crystal  symmetry  case  method  remark  result
V2N  P-31m  B at an interstitial site, another low site, B next to 6 V and 2 N, 1.96 Å from the nearest ideal V site  r2SCAN meta-GGA  not checked against measurements; the lowest interstitial has a host atom off its site, which may take a high barrier to reach  energy relative to the most stable r2SCAN site (B with 6 V and 1 N neighbors, host N displaced off the lattice sites) excluding zero-point energy 0.15 eV
TiSi2  Fddd  interstitial P, another low site, P takes a site of Si and pushes that atom out, P next to 5 Ti and 6 Si, host Si displaced off the lattice sites, 0.00 Å from the nearest ideal Si site  PBEsol on rescaled r2SCAN geometries  not checked against measurements; the lowest interstitial has a host atom off its site, which may take a high barrier to reach  energy relative to the most stable r2SCAN site (P with 5 Ti and 9 Si neighbors, host Si displaced off the lattice sites) excluding zero-point energy 0.01 eV
IrSi  Pnma  Cl at an interstitial site, another low site, Cl next to 2 Si and 3 Ir, host Si displaced off the lattice sites, 0.74 Å from the nearest ideal Si site  r2SCAN+rVV10 on rescaled r2SCAN geometries  not checked against measurements; the small cell strains the interstitial, raising its energy  energy relative to r2SCAN's most stable site (Cl next to 1 Si and 3 Ir, host Si displaced off the lattice sites), without zero-point energy 0.07 eV